crystal  symmetry  case  theory  remark  result
sphalerite-type CdTe  -  +2% biaxial strain parallel to (111)  bond-order (force field)  -  energy relative to the unstrained cell 5.782 meV/atom; mean in-plane stress, positive in tension 1.339 GPa
T′-Nd$_{2}$CuO$_{4}$  -  -3% biaxial strain parallel to (001)  r²SCAN  doubtful: it includes the strain energy of another functional's geometry  energy relative to the unstrained cell 18.83 meV/atom
α-quartz SiO$_{2}$  P3$_{2}$21  -1.6% biaxial strain parallel to (0001)  PW91  doubtful: it includes the strain energy of another functional's geometry  energy relative to the unstrained cell 10.37 meV/atom
BaSrTi$_{2}$O$_{6}$  P4mm  uniaxial ε_[100] = +2.4%, ε$_{⊥}$ = 0  r2SCAN+D3(BJ)  -  energy relative to the unstrained cell 6.750 meV/atom; uniaxial stress, positive in tension 7.032 GPa
Ga$_{3}$AlAs$_{4}$  Pmm2  +2% uniaxial strain parallel to [100]  GFN1-xTB (tight binding)  -  energy relative to the unstrained cell 1.978 meV/atom; uniaxial stress, positive in tension 1.360 GPa
ZnTiIr2  Fm-3m  -2.4% biaxial strain in the (111) plane, other dimensions held  PBE  -  energy relative to the unstrained cell 30.37 meV/atom; mean in-plane stress, positive in tension -15.01 GPa
Pb2SeSO6  Pm  +2% biaxial strain parallel to (010)  SevenNet-0 (machine-learned potential)  -  energy relative to the unstrained cell 2.811 meV/atom; mean in-plane stress, positive in tension 1.280 GPa
W$_{3}$MoB$_{8}$  P3m1  under +2.25% shear between [11$\bar{2}$0] and [1$\bar{1}$00]  PET-OMat-S (machine-learned potential)  -  energy relative to the unstrained cell 3.247 meV/atom; shear stress 5.011 GPa